ordered GeTe$_{0.25}$Se$_{0.75}$ (Pm-3m) was studied in SCAN (remark: doubtful: it includes the strain energy of another functional's geometry), where its energy of mixing from GeTe and GeSe in the Fm-3m structure equals 24.34 meV/atom.